First-principles data

1. clean (110)-oriented RuAl surface, surface Ru atom (bonded to 6 Al and 4 Ru, and to Zn of the adsorbate; 0.1 Å above the adsorbate-free surface's top heavy atom; one of 2 alike) beside intact adsorbed ZnMe2, coverage 1.00 per nm²: r2SCAN ΔSCF on r2SCAN+rVV10 geometries (remark: its lab check passed, but had no case like this; its calibration, in a metal, may not carry over; at best metastable, as a reacted form is lower) core-level Ru 3d5/2 binding energy (from the Fermi level, calibrated to one measured line) 278.79 eV
2. adsorbate-free Ru(0001), surface Ru atom (bonded to 9 Ru, and to Si of the adsorbate; level with the adsorbate-free surface's top heavy atom; one of 2 alike) beside reacted SiI4 (split into Si (on Ru) and 4 × I (on Ru)), coverage 0.99 per nm²: PBEsol ΔSCF on r2SCAN+rVV10 geometries (remark: its lab check passed, but had no case like this; other products may be lower) core-level Ru 3d5/2 binding energy (from the Fermi level, calibrated to one measured line) 279.54 eV, core-level Ru 3d5/2 binding-energy shift (relative to the substrate's own line) -0.45 eV
3. clean α-Al2O3(0001) surface, Ru atom (bonded to 10 C, and to Al of the surface) of intact adsorbed Ru(EtCp)2, coverage 0.73 per nm²: HSE06 ΔSCF on r2SCAN+rVV10 geometries (remark: its lab check passed, but had no case like this; its calibration, in a metal, may not carry over; less sure for a transition metal in a compound) core-level Ru 3d5/2 binding energy (from the vacuum level of the adsorbate-free surface, calibrated to one measured line) 286.15 eV
4. Ir(111) surface with a 1/4 ML (2×2) oxygen overlayer in fcc hollow sites, Ru atom (in C5H5Ru; bonded to 5 C, and to O and 3 Ir of the surface) of the adsorbed product of the step RuCp2 → Ru(C5H5)* + C5H5*, coverage 0.98 per nm²: RPBE ΔSCF on r2SCAN+rVV10 geometries (remark: its lab check passed, but had no case like this; its calibration, in a metal, may not carry over; the product may have lower forms; less sure for a transition metal in a compound) core-level Ru 3d5/2 binding energy (from the Fermi level, calibrated to one measured line) 279.91 eV
5. H–Si(111) (one Si–H bond per top-layer atom), Ru atom (bonded to 4 O) of intact adsorbed RuO4, coverage 0.87 per nm²: PBEsol ΔSCF on r2SCAN+rVV10 geometries (remark: its lab check passed, but had no case like this; its calibration, in a metal, may not carry over; at best metastable, as a reacted form is lower; a bond of the surface opens; less sure, as electrons probably drifted into a level that the hole pulls down; functionals disagree widely; less sure for a transition metal in a compound) core-level Ru 3d5/2 binding energy (from the vacuum level of the adsorbate-free surface, calibrated to one measured line) 287.93 eV